crystal; symmetry; system; method; remark; result
(-111) facet of monoclinic HfO2 hydroxylated to 2.3 terminal and 2.3 bridging OH sites per nm²; -; "gain peak (mostly the O-H stretch of hydrogen-bonded OH bonded to two Hf; the highest in wavenumber of 3 such) in the infrared difference spectrum (after less before, reacting groups only, field normal to the surface, 20 cm-1 line width) of the step O-H* + TiCl4 → O-TiCl3* + HCl, simulation cell of 1.3 nm²"; r²SCAN+rVV10; "such values missed their lab check in r2SCAN+rVV10; the product may have lower forms"; vibrational frequency in the harmonic approximation 3588 cm⁻¹
HfO2 on Si(110) with an interfacial SiO2 layer; -; "O atom (bonded to 2 Hf at 1.89 to 2.06 Å with an angle of 132°; 3.4 Å from the defect's centre; 3.2 Å into the amorphous HfO2 from the SiO2/HfO2 interface nearest the channel's lower face) at interstitial H (charge -1; 3.7 Å into the amorphous HfO2 from the SiO2/HfO2 interface nearest the channel's lower face) in a stack"; PBEsol ΔSCF on HSE06 geometries; "atoms' shifts narrowly missed their lab check; one small model of the interface; includes a wider rearrangement of the stack"; "O 1s chemical shift relative to the same atom in the absence of the defect -0.04 eV; ΔEB^initial(O 1s) vs. the same atom without the defect 0.04 eV; final-state component of the O 1s CLS vs. the same atom in the defect-free cell -0.08 eV"
fcc Cu bicrystal with Σ9 (221)[1-10] symmetric tilt grain boundaries; -; 40-site bicrystal, 2.5 Å wide at its narrowest, GBs every 12 Å, 450 eV basis cutoff, strained along the GB normal at 0 K with lateral lattice constants fixed, ε = 0 at the pristine bicrystal length, positive = tensile; DFT (PBEsol); -; "normal stress σn (ε = 0%) 0.3 GPa; normal stress σn (ε = 3%) 6.2 GPa; normal stress σn (ε = 6%) 10.5 GPa; normal stress σn (ε = 9%) 13.8 GPa; normal stress σn (ε = 12%) 16.4 GPa; normal stress σn (ε = 12.75%) 12.8 GPa"
second transition state (TS2) on the pathway in which HF2⁻ attacks Ge(OH)3-OGe(OH)3 (a cluster representing GeO2) in water and breaks its Ge–O bond; -; "2 further explicit waters, etchant at 1 mol/L, associative path; at this point: Ge-O breaks and H transfer"; ωB97M-V/SMD//B3LYP-D4; -; "WBI(Ge–O_leaving) 0.40; q_IAO(central Ge) 1.76 e; IAO atomic charge on the departing O atom -0.88 e"
β-Si3N4; P63/m; vacancy of Si next to interstitial H, net spin 0 μB at charge +1 and 1 μB at charge 0, in a metastable form at charge 0; DD-r²SCAN; "the same atoms are lower as another defect; such barriers missed their lab check, and real ones can be far lower"; "classical hole capture barrier at charge 0 from the configuration coordinate diagram 0.05 eV; hole capture barrier from Marcus theory (initial charge state 0) 0.06 eV"
elementary step CCHCHCO* + * → CHCHC* + CO* on Ir(100); -; -; rev-vdW-DF2; -; "transition-state C–C bond length for the bond being broken 1.65 angstrom; TS imaginary mode frequency with a frozen slab (absolute value) 201 cm⁻¹; total net Bader charge of the adsorbed species in the TS geometry -0.48 e; ΔZPE‡ (forward) -0.06 eV"
single magnesium adatom at a close-packed step of Pt(100); -; -; transition-state theory on PBEsol with r²SCAN+rVV10's prefactor; the same calculation in r2SCAN+rVV10 missed its lab check on barriers; "terrace diffusion hop rate per path at 25 °C 1.2 s⁻¹; terrace diffusion hop rate per path at 100 °C 420 s⁻¹; terrace diffusion hop rate per path at 250 °C 340000 s⁻¹; terrace diffusion hop rate per path at 400 °C 1.4e+07 s⁻¹"
tetragonal copper dialuminide; I4/mcm, tetragonal; free-standing 1.1 nm thick (100) film, [010] transport at 300 K, 11-atomic-layer slab with two Al-terminated surfaces, each cleaved 1.09 Å above the underlying Al layer, top side carrying an ordered N adlayer of 3.5 × 10¹⁴ atoms/cm²; PBEsol on rescaled r²SCAN geometries; "not checked against measurements; partly reconstructed from the ideal cut"; "ballistic conductance per unit width at E − EF = -0.2 eV 8.26 G₀/nm; ballistic conductance per unit width at E − EF = -0.1 eV 8.54 G₀/nm; ballistic conductance per unit width at E − EF = +0.1 eV 8.09 G₀/nm; ballistic conductance per unit width at E − EF = +0.2 eV 7.95 G₀/nm"
SiH4 adsorbed at 2.4 (CH3)3CN nm⁻² precoverage on the Si-terminated tetragonal MoSi2(112) surface; -; A = 1.65 nm²; optB88-vdW//rev-vdW-DF2; "the same calculation in rev-vdW-DF2 missed its lab check on clean surfaces; the clean surface's cell may differ in width"; change in adsorption energy relative to the clean surface (positive = weaker binding) -0.08 eV
inner-sphere complexation of [FeI(H2O)5]²⁺ with I⁻ in water to give [FeI2(H2O)4]⁺ and H2O; -; -; PBE0-D3(BJ)/SMD//B3LYP-D4 with no outer waters; "the same calculation in ωB97M-V/SMD missed its lab check; the method's mean absolute error on like measurements is 10.0 log units"; log stability constant (log₁₀ K) at 25 °C 7.2
amorphous In-Ga-Zn oxide (In:Ga:Zn = 1:4:1); -; O atom (neighbours Ga at 1.85 Å (which has 4 O), Ga at 1.98 Å (5 O), In at 2.20 Å (6 O), Zn at 2.24 Å (5 O)), defect-free, quenched sample 3, 1 eV broadening, energy scale calibrated to ZnO's measured peak; LAK with a full core hole on r²SCAN geometries; "not checked against measurements; a learned potential made the glass"; "O K-edge XAS peak cross-section (1st of 2 peaks) 1.47 Mb; oxygen K-edge photoabsorption cross section at peak 2 of 2 0.34 Mb"
additional N atom in a-Ti35Si22N43; -; in one cell, at the highest saddle of the easiest endless path, with nearby atoms Si 1.71, Ti 1.92, Ti 2.15 Å away; DFT (r2SCAN); a learned potential made the glass; "AIM charge of N -1.97 e; approx. partial volume V_N 7.8 Å³; change in the cell's magnetic moment on adding N -2.04 μ_B; max. displacement u_max of the host atoms (reached by Ti) 0.56 angstrom"
α-quartz SiO2(0001) with 9.7 geminal silanols per nm²; -; reaction O-H* + AlMe3 → O-AlMe2* + CH4 (first ligand exchange), surface supercell of 1.44 nm²; HSE06-D3(BJ)//r²SCAN+rVV10; r2SCAN+rVV10 missed its lab check on barriers; "surface reaction barrier from the adsorbed reactant, E_act 0.62 eV; transition-state energy relative to the separated reactants -0.39 eV; reverse barrier from the adsorbed products 1.80 eV; energetic span of the reaction path, desorption included (largest rise from any state to a later one) 0.62 eV"
MgAl2O4 (amorphous); -; one Ne atom, at one cell's bottleneck, in a ring of 2 Al, 2 Mg and 4 O atoms, centred 1.86 Å from the nearest atom of the undisturbed glass, closest contact Ne to Al 2.13 Å, at the transition state; r²SCAN+rVV10; a learned potential made the glass; "ω_harm of the guest (highest mode, fixed host) 450 cm⁻¹; 2nd highest harmonic normal-mode frequency of the gas species with the glass network fixed 350 cm⁻¹"
O-atom transfer Co(CH2CHCH2)(CO)2(g) + N2O(g) → CoO(CH2CHCH2)(CO)2(g) + N2(g); -; -; ωB97X-D3(BJ) (ωB97X-V for some structures); spin-contaminated; "activation entropy at 298 K and 1 bar relative to the separated reactants on the singlet surface -133.9 J/(mol K); ZPE correction to the singlet barrier height measured from the isolated reactants -9.8 kJ/mol"
gallium diffusion in the Rh lattice; -; -; RPBE; the same calculation in r2SCAN missed its lab check; Ea (diffusion, incl. any defect formation) 3.13 eV
SiCl4(ads) → SiCl3(ads) + Cl(ads) over Cl-precovered (6.9 per nm²) Ni/Si-terminated NiSi(111); -; A = 1.16 nm²; rev-vdW-DF2; "the saddle has no imaginary mode on a rigid slab; the saddle is mainly another motion than the bond's breaking"; "Si-Cl bond length in the transition state (breaking bond) 3.25 angstrom; total net Bader charge of the adsorbed species in the TS geometry -0.72 e; ΔZPE‡ (forward) -0.03 eV"
amorphous oxide of In and Ga in the atomic ratio 1:5; -; "O atom (bonded to 3 Ga; 2.98 Å from the defect) at an O vacancy holding two H (charge +2; as one H on metal and a hydroxyl; the missing O was bonded to 1 In and 2 Ga; nearest metals Ga at 1.8 Å, Ga at 1.9 Å, In at 2.5 Å, Ga at 3.2 Å and Ga at 3.6 Å)"; HSE06 on r²SCAN geometries; "such values missed their lab check; a learned potential made the glass; the sign means little, as η is near 1"; electric quadrupole coupling constant C_Q of the O-17 nucleus -5.04 MHz
interstitial F at the Σ5 (310)[001] STGB in CaF2-type CoSi2; -; solute concentration at the boundary of 1 atom/0.89 nm²; DFT (r2SCAN); not checked against measurements; segregation energy from its most stable form, which pushes one Co off its site into an interstice, in bulk CoSi2 (negative if bound) (most stable site) -1.48 eV
gas-phase protolysis MoO2(acac)2 + CH3OH → MoO2(CH3O)(acac) + Hacac; -; Hacac: acetylacetone (enol), acac: acetylacetonate; ωB97X-D3(BJ); -; "activation entropy at 298 K and 1 bar relative to the separated reactants on the singlet surface -174.6 J/(mol K); ZPE correction to the singlet barrier height measured from the isolated reactants -4.3 kJ/mol"
tetragonal magnesium fluoride; P42/mnm, tetragonal; rutile-type, [001] uniaxial tension, all other stress components relaxed; RPBE; -; "true axial stress σt under 15% tensile strain 14.5 GPa; true axial stress σt under 17.5% tensile strain 15.6 GPa"
α-Al2O3; R-3c; La on Al's site next to Si on Al's site, charge -1, atom: Al with 6 O at 2.00 to 2.04 Å and 1 Si at 2.30 Å, 2.3 Å from the defect; DFT (r2SCAN); -; "QTAIM atomic charge of Al in the ground state 2.46 e; Al Bader charge variation ΔQ with respect to the perfect lattice -0.05 e"
tetragonal Ru2Al3 intermetallic; I4/mmm, tetragonal; structure type Os2Al3, shear plane (010), shear direction [100], other σij = 0; DFT (r2SCAN); past the first instability in r2SCAN; "strain energy at 24.5% shear strain 304.0 meV atom⁻¹; strain energy at 28% shear strain 384.9 meV atom⁻¹; strain energy at 31.5% shear strain 470.8 meV atom⁻¹; strain energy at 32.4% shear strain 495.1 meV atom⁻¹; strain energy at 33.2% shear strain 515.4 meV atom⁻¹; strain energy at 34.1% shear strain 538.3 meV atom⁻¹"
S-substituted Si site at the tetragonal MoSi2(110)–β-Si3N4(0001) coincidence-lattice interface; -; substitutional at the Si site under greatest compression, 0.53 nm² per solute, 3:1 supercell matching, rotation 29.9°, in-plane strain in Si3N4 of 3.1% and 2.8%; DFT (r2SCAN); "not checked against measurements; an idealized interface, with no sites tried inside the Si3N4"; E_seg relative to a substitutional site in bulk MoSi2 (negative if bound) -0.82 eV
tetragonal (P42/nmc) HfO2 with La on 12.5% of the cation sites and F on 6.25% of the anion sites; -; stress-free, one quasi-random Hf28La4O60F4 cell; DFT (PBEsol); "the same calculation in r2SCAN+rVV10 missed its lab check; the tetragonal cell is distorted, and is tetragonal only on average"; "mean static dielectric constant at fixed strain 29.1; lowest principal static κ at fixed strain 26.9; intermediate principal static dielectric constant (strain-clamped) 28.6; highest principal component of the static clamped-strain permittivity 31.9"
gaseous Ti(SiCl3)Cl3; -; name: trichloro(trichlorosilyl)titanium; G0W0@ωB97X-D3(BJ)//ωB97X-D3(BJ); not checked against measurements; binding energy of occupied level 13 counted down from the HOMO, degenerate levels counted once 26.5 eV
clean InN(000-1) surface with indium adatoms in a (2×2) arrangement; -; "reaction SiH4(g) → SiH3* + H* (dissociative adsorption; SiH3 goes to the N rest atom and H to the In adatom) at an adatom and the nearest rest atom (bare In and bare N), surface supercell of 1.30 nm²"; HSE06-D3(BJ)//r²SCAN+rVV10; not checked against measurements; "E_ads of the unreacted molecule (negative = bound) -1.00 eV; reaction energy relative to the separated reactants -3.61 eV"
H_i in a-In-Sc-O (In:Sc = 5:1); -; -; DD-PBE0; "a learned potential made the glass; not checked against measurements; in r2SCAN it would probably ionise first at some sites"; σ of the lowest single-hop Em over sites (H transfer from metal to metal, charge -1) 0.35 eV
zinc oxide; -; (Cu_Zn + V_Zn) complex, total magnetic moment 4 μB for q = +1 and 3 μB for q = 0; DD-r²SCAN; "the spin is unsure; a lower electronic state was found; such values missed their lab check"; "Franck–Condon relaxation energy in charge state +1 after a vertical transition from charge state 0 0.74 eV; Huang–Rhys factor on the q = +1 potential energy surface, starting from the q = 0 structure 24; effective phonon frequency ħΩ for charge state +1 in the +1/0 configuration coordinate diagram 25 meV; Franck–Condon relaxation energy in charge state 0 after a vertical transition from charge state +1 0.96 eV; Huang–Rhys factor on the q = 0 potential energy surface, starting from the q = +1 structure 28; effective phonon frequency ħΩ for charge state 0 in the +1/0 configuration coordinate diagram 30 meV"
cuprite cuprous oxide; -; (Cl_O + Cl_O) complex, charge -2, atom: Cl with 4 Cu at 2.17 to 2.54 Å and 1 O at 2.77 Å, part of the defect; r²SCAN ΔSCF; such values missed their lab check, which had only other elements; "Cl 2p core-level binding energy shift relative to substitutional Cl on the O site in charge state +1 -4.10 eV; Cl 2p BE shift due to initial-state effects, relative to the Cl-on-O defect at q = +1 -4.08 eV; final-state screening term in ΔEB(Cl 2p) relative to Cl_O(q = +1) -0.02 eV"
amorphous phase of In-Ga-Zn-O with 5:1:3 cation stoichiometry; -; "Zn atom (neighbours O at 1.87, 1.87 and 1.98 Å; nearest metal In at 3.12 Å; 2.34 Å from the defect) at an O vacancy (charge +2; the missing O was bonded to 1 In and 3 Zn; nearest metals Zn at 2.2 Å, In at 2.2 Å, Zn at 2.3 Å, Zn at 2.3 Å and In at 2.8 Å)"; DFT (r2SCAN); "such values missed their lab check; a learned potential made the glass"; "⁶⁷Zn quadrupolar coupling constant C_Q 49.3 MHz; EFG tensor asymmetry 0.56"
(100) face of TiN with no adsorbed species; -; one impact of a neutral 35 eV Ar atom, along the surface normal, targeted 0.1 Å off the highest Ti atom, path 0.10 Å from Ti (0.2 Å deep) and 0.10 Å from N (2.2 Å deep), 0 K slab, depth zero at the host's highest atom, positive downward; r²SCAN molecular dynamics; one trajectory, not a mean; "potential energy change ΔV at 160.6 fs along the trajectory 13.29 eV; potential energy change ΔV at 454.2 fs along the trajectory 7.09 eV"